First-principles data

uncovered TiN(100) vs. amorphous Si3N4 functionalized with NH2 at 4.3/nm² and NH at 4.3/nm², initial uptake of tricarbonyl(trimethylenemethane)ruthenium after the inhibitor 1-hexyne (100 Pa; a layer with a one-molecule gap in each cell wherever it stays), precursor at 10 Pa
functional: transition-state theory on optB88-vdW//r2SCAN+rVV10 (no better than guessing on published processes)
remark: r2SCAN+rVV10 missed its lab check on sticking probabilities; first steps on ideal surfaces, not a film's selectivity; one patch of a glass that a learned potential made; the limits are for a further step that takes 1 s or no time; the slab has a lower form; this approach missed its lab check on selectivity; uptake on TiN(100) is rough
lower end of the estimated range of log10 of the TiN(100) versus Si3N4 uptake-rate ratio at 150 °C: -8.7
lower end of the estimated range of log10 of the TiN(100) versus Si3N4 uptake-rate ratio at 250 °C: -9.5
lower end of the estimated range of log10 of the TiN(100) versus Si3N4 uptake-rate ratio at 350 °C: -10.1
upper bound on log10(r_TiN(100)/r_Si3N4) at 150 °C: 9.1
upper bound on log10(r_TiN(100)/r_Si3N4) at 250 °C: 8.8
upper bound on log10(r_TiN(100)/r_Si3N4) at 350 °C: 7.5